Simulation summary

formula	symmetry	case	method	remark	strain perpendicular to the (100) plane [%]
monoclinic GeN2OSi	No. 4	-1% biaxial strain in the (100) plane	DFT (PBE)	-	0.566
L10 CuNi	-	+4.5% biaxial strain in the (100) plane	DFT (PBE)	doubtful	-2.825